Computed values

| Compound | Symmetry | Case | Theory | Remark | Result |
|---|---|---|---|---|---|
| amorphous InGaZnO4 of low density (5.24 g/cm³) | - | 24 Zn atoms, defect-free, quenched sample 5 | LAK on r2SCAN geometries | such values missed their lab check; a learned potential made the glass | site-averaged absolute value of C_Q for ⁶⁷Zn (all Zn sites) 23.3 MHz; average absolute ⁶⁷Zn NQCC (C_Q) across the 18 sites bonded to 4 O atoms 21.2 MHz; average absolute ⁶⁷Zn NQCC (C_Q) across the 4 sites bonded to 5 O atoms 17.3 MHz |
| ordered Hf0.5Zr0.5O2 | Pc, No. 7 | complex formed by a vacancy on the Zr sublattice and a F-on-O substitution, ordered alloy, ground-state structure in each charge state | DFT-r2SCAN | not checked against measurements | relaxation volume in charge state -3 with the Fermi level at the valence band maximum 6.6 Å3; defect relaxation volume in charge state -3 at EF = E_CBM 0.4 Å3; strain derivative of the defect formation energy, dE_f/dε, for biaxial tension in the (001) plane, q = -3, EF at the VBM -43 meV/%; strain derivative of the defect formation energy under uniaxial tension along [100], charge state -3, Fermi level at the VBM 40 meV/% |
| (110) slab in vacuum with 10 cation layers cleaved from bulk rock-salt MgO (space group Fm-3m) | - | 2×2 lateral supercell (A = 50 Å²), top and bottom surfaces each carrying 5 HF | r2SCAN+rVV10 | not checked against measurements | mean bond distance from surface F to its 2 nearest-neighbor cations 1.89 Å; average Bader charge of 2-fold coordinated surface F -0.86 e; mean bond distance from surface F to its 4 nearest-neighbor cations 2.04 Å; average Bader charge of 4-fold coordinated surface F -0.89 e; mean d(M–OH) for surface OH bonded to 2 cations 1.93 Å; average Bader charge on surface OH groups coordinated to 2 metal atoms -0.80 e |
| elemental silicon (Si) | - | complex formed by a substitutional In impurity and a substitutional Al impurity, charge -1, spin 1/2, about C3v symmetry, nucleus: Si with 4 Si at 2.35 to 2.36 Å, 3.68 Å from the atom with the most spin, mean of 3 alike | r2SCAN on HSE06 geometries | the isotropic part lacks core polarization | Si-29 contact hyperfine constant -23.0 MHz; axial spin-dipolar term b of the ²⁹Si A-tensor (A∥ = a_iso + 2b) -3.61 MHz |
| the reaction CCHC* → CHC* + C* on Ru(0001) precovered with 3.9 CO per nm² | - | 1.02 nm² cell | r2SCAN+rVV10//rev-vdW-DF2 | not checked against measurements | ΔE_rxn (species adsorbed separately) -0.29 eV |
| adsorbate-free Al(111) | - | surface Al atom (bonded to 9 Al, and to C of the adsorbate; level with the adsorbate-free surface's top heavy atom) beside the adsorbed product of the step Ru(dmbd)(CO)3 → Ru(dmbd)(CO)2* + CO* (dmbd = 2,3-dimethylbutadiene), coverage = 0.91/nm2 | PBEsol ΔSCF on r2SCAN+rVV10 geometries | its lab check passed, but had no case like this; the product may have lower forms | Al 2p3/2 XPS peak position on a Fermi-referenced binding-energy scale calibrated with one measured line 72.90 eV; Al 2p3/2 chemical shift referenced to the substrate's own Al 2p3/2 line 0.26 eV |
| the reaction Cu(CH3N(CH3)CH2CH(CH2)O)(dmap)* → Cu(dmap)* + CH3N(CH3)CH2CH(CH2)O* on Al-terminated θ-CuAl2(001) | - | dmap: 1-dimethylamino-2-propoxide | harmonic transition-state theory on RPBE//rev-vdW-DF2 | the surface itself rearranges; the barrier may be too low, as DFT didn't follow the whole path | log10(k_rev/s⁻¹) at 300 °C, per site at unit coverages 0.3 |
| gas-phase reaction MoOF4 + SiF(OSiH3)3 → Mo(OSi(OSiH3)3)F5 | - | second reactant: a molecular model of a fluoride; surface modeled: silica | transition-state theory with Eckart tunneling on PBE0-D3(BJ)//ωB97X-D3(BJ) (ωB97X-V for some structures) | not checked against measurements | decadic logarithm of the reaction rate constant in cm³ per molecule per second at 100 °C in the high-pressure limit -33.0; decadic logarithm of the reaction rate constant in cm³ per molecule per second at 200 °C in the high-pressure limit -29.4; decadic logarithm of the reaction rate constant in cm³ per molecule per second at 300 °C in the high-pressure limit -27.0; decadic logarithm of the reaction rate constant in cm³ per molecule per second at 400 °C in the high-pressure limit -25.3 |